Simulation summary

formula	symmetry	system	method	remark	bulk modulus [GPa]
RuNiSi	P4/nmm	-	r2SCAN meta-GGA	doubtful: the cell is unstable against strain in DFT	233
ScSe₂	C2/m	-	DFT (PBEsol)	-	46
ZnZrO₃	R3c	constrained to the ZnTiO₃ lattice	DFT (PBEsol)	-	272
V₆AgSe₈	R3̄	-	DFT (PBEsol)	-	77
SmHO₂	P2₁/m	-	DFT (PBEsol)	-	99
Cr₄IrCoSi₂	P4̄m2	-	r2SCAN meta-GGA	doubtful	187
Sr2ZrSnO6	P21/c	-	rigid-ion Morse (force field)	-	152
In₃AlP₃As	Pmm2	-	DFT (PBEsol)	-	68
Cd₂Ge₂Sb₃P	C2	-	MACE-MPA-0 (machine-learned potential)	-	40
Be₆CdHgSe₈	F4̄3m	-	MACE-MPA-0 (machine-learned potential)	-	68
La2CoIr3B4C2	P42/nnm	-	MACE-MPA-0 (machine-learned potential)	-	177
D022-MgAl₃	-	-	DFT (PBEsol)	-	69